First-principles data

When BeCd2SeTe2 [Imm2] is calculated with PET-OMat-S (machine-learned potential), the G_H is 18.75 GPa, the aggregate Young's modulus Y (VRH) is 49.29 GPa, the Poisson's ratio (Voigt–Reuss–Hill average) is 0.315, the longitudinal sound velocity v_l (polycrystalline) is 3.587 km/s, the v_t (polycrystal) is 1.865 km/s and the Debye temperature (elastic) is 201.9 K.
We ran MACE-MPA-0 (machine-learned potential) on Y3GaO [Cmcm] and found that its G_H is 42.77 GPa, its aggregate Young's modulus Y (VRH) is 107.0 GPa, its Poisson's ratio (Voigt–Reuss–Hill average) is 0.251, its longitudinal sound velocity v_l (polycrystalline) is 4.828 km/s, its v_t (polycrystal) is 2.783 km/s and its Debye temperature (elastic) is 332.4 K.
When Cs3KAg4F12 [P422] is calculated with SevenNet-l3i5 (machine-learned potential), the G_H is 8.74 GPa, the aggregate Young's modulus Y (VRH) is 23.30 GPa, the ω_max(Γ) of the simulation cell is 365.6 cm⁻¹, the mixing enthalpy with respect to I4/mcm CsAgF3 and I4/mcm KAgF3 is 0.944 meV/atom, the Poisson's ratio (Voigt–Reuss–Hill average) is 0.333 and the longitudinal sound velocity v_l (polycrystalline) is 2.634 km/s.
When Ta4Ru3Al [P4/mmm] is calculated with PET-OMAD-S (machine-learned potential), the G_H is 81.94 GPa, the aggregate Young's modulus Y (VRH) is 217.9 GPa, the second-order elastic constant C11 is 366.4 GPa, the second-order elastic constant C12 is 116.5 GPa, the second-order elastic constant C13 is 171.0 GPa and the second-order elastic constant C33 is 272.7 GPa.